Re_3 cluster supported on a MoTe<sub>2</sub> monolayer, lowest total energy among the structures sampled, no cluster-surface reaction / rev-vdW-DF2 (remark: the same calculation in r2SCAN+rVV10 missed its lab check; rests on an intact structure that is metastable against reacting with the surface; a cluster changed between flat and heaped in this method; the flat form isn't level) / energy per atom relative to the bulk metal: 4.21 eV / binding energy per atom against free atoms (positive if bound): 3.88 eV